Calculated properties

At the HSE06 on r2SCAN geometries level, a Ga atom (bonded to 5 O; 2.91 Å from the defect) at an O vacancy with one H 2.9 Å away (charge -1; as H on metal; the missing O was bonded to 3 Ga; the metals nearest to the vacant site are Ga at 1.3 Å, Ga at 1.6 Å, Ga at 2.6 Å, Ga at 3.5 Å and Ga at 3.5 Å) in glassy Ga2O3 (remark: such values missed their lab check; a learned potential made the glass; metals trap two of the electrons) shows a quadrupole coupling C_Q of ⁷¹Ga of 20.4 MHz.
At the r²SCAN level, a Ga atom (bonded to 4 O; to 5 O without the defect; 2.13 Å from the defect) at an O vacancy holding one H (charge +1; as H on metal; the missing O was bonded to 3 Ga; nearest metals Ga at 1.9 Å, Ga at 2.0 Å, Ga at 2.1 Å, Ga at 3.0 Å and Ga at 3.5 Å) in amorphous Ga-Zn oxide (Ga:Zn = 5:1) (remark: such values missed their lab check; a learned potential made the glass) shows a quadrupole coupling C_Q of ⁷¹Ga of -21.9 MHz and a field-gradient asymmetry η of 0.69.
At the HSE06 on r2SCAN geometries level, a Ga atom (bonded to 4 O at 1.79 to 1.99 Å) in amorphous Ga-Zn oxide (Ga:Zn = 2:1) (defect-free, quenched sample 4) (remark: such values missed their lab check; a learned potential made the glass) shows a quadrupole coupling C_Q of ⁷¹Ga of -32.4 MHz.
At the LAK on r2SCAN geometries level, a Ga atom (bonded to 4 O; 3.72 Å from the defect) at an O vacancy holding one H (charge -1; as H on metal; the missing O was bonded to 1 In and 2 Ga; nearest metals In at 1.8 Å, Ga at 1.8 Å, Ga at 2.4 Å, Ga at 3.2 Å and Ga at 3.3 Å) in amorphous oxide with a metal composition of In:Ga:Zn = 1:4:1 (remark: such values missed their lab check; a learned potential made the glass; metals trap two of the electrons, and in HSE06 such forms are almost never as stable as charge +1) shows a quadrupole coupling C_Q of ⁷¹Ga of 18.0 MHz.